WMoSi4 [Cmmm], (100) surface, 4.6 Å film by MACE-MPA-0 (machine-learned potential) => surface energy σ 1.95 J m⁻²
Zr2Ti2NbN5 [C2/m], (1 0 0) slab, film thickness 8.9 Å by DFT (PBEsol) => surface energy σ 2.81 J m⁻²
ilmenite potassium metaantimonate, (11-20) slab, film thickness 5.4 Å by DFT (PBEsol) => surface energy σ 0.66 J m⁻²
MgZn3O4 [P3m1], (11-20) surface, 4.9 Å film by vdW-DF (remark: doubtful: it includes the strain energy of another functional's geometry) => surface energy σ 1.37 J m⁻²
CoAg [P-6m2], (11-20) slab, film thickness 6.7 Å by DFT (PBEsol) => surface energy σ 1.28 J m⁻²
6H-zinc monosulfide [P63mc], (10-10) slab, film thickness 7.6 Å by DFT (PBEsol) => surface energy σ 0.87 J m⁻²
Ta2TiC3 [C2/m], (1 0 0) slab, film thickness 19.8 Å by PET-OMat-S (machine-learned potential) => surface energy σ 1.41 J m⁻²
SrAgSF [P4/nmm], (1 0 0) slab, film thickness 6.1 Å by DFT (PBEsol) => surface energy σ 0.83 J m⁻²